Simulation summary

## R3̄c FeBO₃(0001) deposited on Fm3̄m K₂Pt(111)
r²SCAN+rVV10 results
work per unit area to separate the interface into two free surfaces: 0.747 J m⁻²
shortest film–substrate distance: 2.54 angstrom
interfacial dipole: 3.47 eV